We ran DFT (PBE) on MnFe₂Co₈Ni (Cmm2) (-3.6% biaxial strain in the (001) plane, other dimensions held) (remark: doubtful) and found that its energy relative to the unstrained structure is 39.27 meV per atom.

When Cd₆ZnS₇ (I4̄m2) (-3% biaxial strain in the (110) plane) is calculated with Stillinger-Weber (force field), the energy relative to the unstrained structure is 17.27 meV per atom and the average of the two in-plane principal stresses (tension taken as positive) is -4.047 GPa.

When CaSn₃Se₂S₂ (P4/mmm) (+2% biaxial strain in the (001) plane) is calculated with DFT-LDA, the energy relative to the unstrained structure is 9.234 meV per atom and the average of the two in-plane principal stresses (tension taken as positive) is 2.892 GPa.

When Ga₄PAsSb₂ (Cm) (+1.6% biaxial strain in the (001) plane, other dimensions held) is calculated with optB88-vdW, the energy relative to the unstrained structure is 5.217 meV per atom and the average of the two in-plane principal stresses (tension taken as positive) is 1.901 GPa.

When Tl₂In₂IClBr₂ (P4mm) (-3.6% uniaxial strain along [110]) is calculated with PET-OMAD-S (machine-learned potential), the energy relative to the unstrained structure is 3.293 meV per atom and the uniaxial stress σ (positive in tension) is -0.977 GPa.

When AuCu₃Sn₄ (P2/m) (+3% uniaxial strain along [100], other dimensions held) is calculated with vdW-DF-cx, the energy relative to the unstrained structure is 8.144 meV per atom and the uniaxial stress σ (positive in tension) is 4.105 GPa.

We ran MEAM (force field) on L12 Fe₃Pt (Pm3̄m) (-2.4% biaxial strain in the (001) plane) and found that its energy relative to the unstrained structure is 7.863 meV per atom and its average of the two in-plane principal stresses (tension taken as positive) is -4.529 GPa.

When 8H-ZnS (-3% biaxial strain in the (0001) plane) is calculated with Stillinger-Weber (force field), the energy relative to the unstrained structure is 17.48 meV per atom and the average of the two in-plane principal stresses (tension taken as positive) is -5.835 GPa.

When t-ZrO₂ (+3% uniaxial strain along [110], other dimensions held) is calculated with PET-MAD-S 1.6 (machine-learned potential), the energy relative to the unstrained structure is 13.95 meV per atom and the uniaxial stress σ (positive in tension) is 12.86 GPa.

When Ti₅CN₄ (R3̄m) (-1% biaxial strain in the (11-20) plane) is calculated with PET-OMat-S (machine-learned potential), the energy relative to the unstrained structure is 3.336 meV per atom and the average of the two in-plane principal stresses (tension taken as positive) is -5.540 GPa.

When Fe₅Co₃ (Im3̄m) (+1.6% biaxial strain in the (001) plane, other dimensions held) is calculated with EAM (force field), the energy relative to the unstrained structure is 6.924 meV per atom and the average of the two in-plane principal stresses (tension taken as positive) is 5.887 GPa.

We ran SevenNet-l3i5 (machine-learned potential) on Sr₂RuSnO₆ (C2/m) (-0.5% uniaxial strain along [100]) and found that its energy relative to the unstrained structure is 0.157 meV per atom and its uniaxial stress σ (positive in tension) is -0.764 GPa.

When Zn2Sn2P3As (C2) (+2% biaxial strain in the (010) plane) is calculated with DFT (PBE), the energy relative to the unstrained structure is 5.778 meV per atom and the average of the two in-plane principal stresses (tension taken as positive) is 1.813 GPa.

When La₂YLuO₆ (Pm) (-3.6% uniaxial strain along [010], other dimensions held) is calculated with SevenNet-0 (machine-learned potential), the energy relative to the unstrained structure is 12.19 meV per atom and the uniaxial stress σ (positive in tension) is -7.109 GPa.

We ran PET-OMAD-S (machine-learned potential) on Sr₂Pd₅Cd₅ (P6̄m2) (+2.4% biaxial strain in the (0001) plane) and found that its energy relative to the unstrained structure is 8.513 meV per atom and its average of the two in-plane principal stresses (tension taken as positive) is 2.600 GPa.

When MoAl₁₂ (Im3̄) (-1% uniaxial strain along [111]) is calculated with SevenNet-0 (machine-learned potential), the energy relative to the unstrained structure is 0.284 meV per atom and the uniaxial stress σ (positive in tension) is -0.530 GPa.